DFT results

* hexagonal CdSiN2 [No. 187], on the lattice of ZnSiN2: r2SCAN+D3(BJ) density of states within about 0.2 eV of the Fermi level 0.339 states/eV per atom, mean Fermi velocity 5.629 10⁵ m/s
* rhombohedral RuFe3Pb4 [No. 146]: LDA density of states within about 0.2 eV of the Fermi level 1.049 states/eV per atom, spin polarisation near the Fermi level -57.46 %, largest spin moment on one atom 2.182 μB
* MnCo2TiO6 [R3]: PBE density of states within about 0.2 eV of the Fermi level 0.589 states/eV per atom, spin polarisation near the Fermi level -100 %, largest spin moment on one atom 2.390 μB
* tetragonal TiTa2Nb2Ru5 [No. 123], at 5 GPa: PBEsol density of states within about 0.2 eV of the Fermi level 0.888 states/eV per atom
* tetragonal Zr4NbN5 [No. 139]: optB88-vdW density of states within about 0.2 eV of the Fermi level 0.352 states/eV per atom
* rhombohedral RuCu [No. 166]: PBE density of states within about 0.2 eV of the Fermi level 1.122 states/eV per atom, mean Fermi velocity 4.001 10⁵ m/s
* tetragonal TiVCN [No. 123], on the lattice of TiNbCN: r²SCAN density of states within about 0.2 eV of the Fermi level 0.616 states/eV per atom, mean Fermi velocity 4.241 10⁵ m/s
* monoclinic SnSi3C2Ge2 [No. 6], at 20 GPa: GFN1-xTB (tight binding) density of states within about 0.2 eV of the Fermi level 0.209 states/eV per atom
* orthorhombic MoPtNiAl3 [No. 38], +2.4% uniaxial strain along [100], other dimensions held: r²SCAN density of states within about 0.2 eV of the Fermi level 0.481 states/eV per atom, energy relative to the unstrained cell 5.546 meV/atom, uniaxial stress, positive in tension 5.645 GPa
* rhombohedral RuNiAl4 [No. 166], +2% biaxial strain in the (10-10) plane: PBEsol density of states within about 0.2 eV of the Fermi level 0.542 states/eV per atom, energy relative to the unstrained cell 6.595 meV/atom, mean in-plane stress, positive in tension 3.410 GPa
* tetragonal LiLaSb2 [No. 129], -1.5% biaxial strain in the (001) plane: PBE (remark: doubtful) density of states within about 0.2 eV of the Fermi level 0.163 states/eV per atom
* triclinic B4N2AsP [No. 1], +2% uniaxial strain along [001]: r2SCAN+rVV10 density of states within about 0.2 eV of the Fermi level 0.138 states/eV per atom
* rhombohedral CoPd [No. 166]: revTPSS density of states within about 0.2 eV of the Fermi level 1.121 states/eV per atom, mean Fermi velocity 3.527 10⁵ m/s, spin polarisation near the Fermi level -74.08 %, largest spin moment on one atom 1.956 μB; vs measured: CoPd (phase not stated): ordered moment 1.97 μB (for Co, neutron diffraction)
* Cr4AlSnC2 [P-6m2], +1.2% biaxial strain in the (0001) plane: PBEsol density of states within about 0.2 eV of the Fermi level 0.974 states/eV per atom, spin polarisation near the Fermi level -6.11 %, largest spin moment on one atom 0.593 μB, energy relative to the unstrained cell 3.670 meV/atom, mean in-plane stress, positive in tension 4.043 GPa
* trigonal Li2FeO2 [No. 164]: PBEsol density of states within about 0.2 eV of the Fermi level 0.346 states/eV per atom, spin polarisation near the Fermi level -100 %, largest spin moment on one atom 3.532 μB
* trigonal NiAgAl3 [No. 156]: PBEsol density of states within about 0.2 eV of the Fermi level 0.197 states/eV per atom